Calculations on an indium-for-silicon substitution (In_Si) in PtNiSi (space group P4/nmm) (substitution level 1/8) with r²SCAN+SOC yield a density of states within about 0.4 eV of the Fermi level of 0.192 states/eV per atom.

With v2-sregTM, we obtain for MoReS3Te (space group Pm) a density of states within about 0.4 eV of the Fermi level of 0.429 states/eV per atom.

With DFT-PBEsol, we obtain for a neutral Mn-on-Mg antisite (next to 2 Ga and 10 Mg) in Mg14MnGa (space group P-6m2) (48-atom cell) a density of states within about 0.4 eV of the Fermi level of 0.481 states/eV per atom, a spin polarisation near the Fermi level of -27.79 %, a net spin moment of the cell of 14.52 μB and a largest spin moment on one atom of 3.860 μB.

With DFT-HSE06, we obtain for a chlorine-for-phosphorus substitution (Cl_P) in Sc2HfP2 (space group P4/mbm) (substitution level 1/16) a density of states within about 0.4 eV of the Fermi level of 0.549 states/eV per atom.

Calculations on the neutral barium vacancy (V_Ba) in Ba2SrZn2Ga2 (space group R-3m) (28 atoms per supercell) with optB88-vdW yield a density of states within about 0.4 eV of the Fermi level of 0.745 states/eV per atom.

Calculations on the neutral aluminum vacancy (V_Al) (8-fold site) in Rh2NiAl3 (space group P4/mmm) (24 atoms per supercell) with DFT (LDA) yield a density of states within about 0.4 eV of the Fermi level of 0.341 states/eV per atom.

Calculations on LaPd2Al2 (space group P4/nmm) with HSEsol yield a density of states within about 0.4 eV of the Fermi level of 0.578 states/eV per atom.

With TASK, we obtain for MgTi2Pd9 (space group P4/mmm) a density of states within about 0.4 eV of the Fermi level of 0.525 states/eV per atom.

With HISS, we obtain for a lead-for-arsenic substitution (Pb_As) in La2Ir4AsP3 (space group P-4m2) (substitution level 1/4) a density of states within about 0.4 eV of the Fermi level of 0.291 states/eV per atom.

Calculations on SrPt2CuSi2 (space group P-3m1) with DFT-PBEsol (remark: doubtful: it relaxed to a cell whose proportions differ from the given one's by over 8%) yield a density of states within about 0.4 eV of the Fermi level of 0.351 states/eV per atom.

With DFT (LDA), we obtain for an indium-for-zinc substitution (In_Zn) (next to 2 Cu and 10 Zn) in CuZn8 (space group I4/mmm) (substitution level 1/24) a density of states within about 0.4 eV of the Fermi level of 0.311 states/eV per atom.

Calculations on Ag4Zn3 (space group P6/mmm) with DFT-r2SCAN (remark: doubtful: the cell's symmetry or starting geometry may have kept it from a lower structure) yield a density of states within about 0.4 eV of the Fermi level of 0.316 states/eV per atom.

With r²SCAN+SOC, we obtain for a molybdenum-for-tungsten substitution (Mo_W) in tungsten monohydride (space group P-3m1) (substitution level 1/18) a density of states within about 0.4 eV of the Fermi level of 0.343 states/eV per atom.

Calculations on a neutral Pt vacancy (site 1 of 5) in NbMoPt14 (space group P4/mmm) (32-atom cell) with DFT-HSE06 yield a density of states within about 0.4 eV of the Fermi level of 0.671 states/eV per atom.

With DFT-PBEsol, we obtain for a beryllium-for-indium substitution (Be_In) in Pd3In (space group Pm-3m) (substitution level 1/8) a density of states within about 0.4 eV of the Fermi level of 0.773 states/eV per atom.

Calculations on WMo7 (space group P4/mmm) with DFT-r2SCAN yield a density of states within about 0.4 eV of the Fermi level of 0.602 states/eV per atom.

Calculations on a bismuth-for-titanium substitution (Bi_Ti) (8-fold site) in Ti5Sn3 (space group P63/mcm) (substitution level 1/20) with DFT-r2SCAN yield a density of states within about 0.4 eV of the Fermi level of 0.865 states/eV per atom.

Calculations on NbW2Mo3 (space group Cmmm) with TM yield a density of states within about 0.4 eV of the Fermi level of 0.474 states/eV per atom.

Calculations on MoRu2Si (space group P4/mmm) with vdW-DF3-opt1 yield a density of states within about 0.4 eV of the Fermi level of 0.620 states/eV per atom.

With DFT-r2SCAN, we obtain for a molybdenum-for-copper substitution (Mo_Cu) in orthorhombic copper germanium selenide (x_Mo = 25%) a density of states within about 0.4 eV of the Fermi level of 0.307 states/eV per atom.

With HSE12s, we obtain for SrPdIn4 (space group Cmcm) a density of states within about 0.4 eV of the Fermi level of 0.341 states/eV per atom.

With SOGGA, we obtain for Hf2CuAs4 (space group P-4m2) a density of states within about 0.4 eV of the Fermi level of 0.238 states/eV per atom.

With BEEF-vdW, we obtain for Lu substituting for La in LaTa2N4 (space group Cmcm) (1 in 6) a density of states within about 0.4 eV of the Fermi level of 0.175 states/eV per atom.

With DFT-HSE06, we obtain for neutral antisite aluminum on the gold sublattice (Al_Au) in ZrAuAl2 (space group P4/mmm) (32 atoms per supercell) a density of states within about 0.4 eV of the Fermi level of 0.301 states/eV per atom.

With DFT-PBEsol, we obtain for a lithium-for-tin substitution (Li_Sn) in IrSn2 (space group Fm-3m) (substitution level 1/16) a density of states within about 0.4 eV of the Fermi level of 0.497 states/eV per atom.

Calculations on a silicon-for-tin substitution (Si_Sn) in delta-AuSn (space group P63/mmc) (x_Si = 6.25%) with HSEsol yield a density of states within about 0.4 eV of the Fermi level of 0.258 states/eV per atom.

With mBEEF, we obtain for the neutral calcium vacancy (V_Ca) in Ca2Cu4GaSi3 (space group P-4m2) (30 atoms per supercell) a density of states within about 0.4 eV of the Fermi level of 0.408 states/eV per atom.

Calculations on Ga substituting for Sn in Pt2SnSi2 (space group P63/mmc) (1 in 8) with DFT-HSE06 yield a density of states within about 0.4 eV of the Fermi level of 0.248 states/eV per atom.

With DFT-PBEsol, we obtain for a tantalum-for-niobium substitution (Ta_Nb) (8-fold site) in Ti2Nb5Mo (space group I4/mmm) (x_Ta = 4%) a density of states within about 0.4 eV of the Fermi level of 1.445 states/eV per atom.

Calculations on delta3-molybdenum mononitride with DFT-HSE06 yield a density of states within about 0.4 eV of the Fermi level of 0.274 states/eV per atom.

With DFT-PBEsol, we obtain for Pd3Se8 (space group R-3) (remark: doubtful: this method may have relaxed the cell to another structure than the given one) a density of states within about 0.4 eV of the Fermi level of 0.504 states/eV per atom.

Calculations on Sc3Hf2ZrN6 (space group C2/m) with DFT-r2SCAN yield a density of states within about 0.4 eV of the Fermi level of 0.238 states/eV per atom.